Computed values

In<sub>2</sub>Ga<sub>3</sub>As<sub>2</sub>P<sub>3</sub> [#44] by PBEsol -> harmonic mean of the directional hole effective masses 0.111 m_e